With r²SCAN, we obtain for a neutral Ir-on-Cr antisite defect in Ti$_2$CrIr [#123] (32-atom cell) an average outward movement of the atoms coordinating the defect site of 0.034 angstrom and a maximum host-atom displacement of 0.034 angstrom.